A sheet of InGaS2 was studied in PBEsol, where its average in-plane Young's modulus of the sheet equals 64.26 N/m.